Simulation summary

crystal & symmetry & case & method & result \\
\hline
AlCd$_{2}$Ca$_{2}$As & P$\bar{6}$ & - & PET-OMat-S (machine-learned potential) & elastic constant C44 33.12 GPa \\
Co2AlGa & Fm-3m & on the lattice of Co2MnGa & DFT-r2SCAN & bulk modulus 193 GPa \\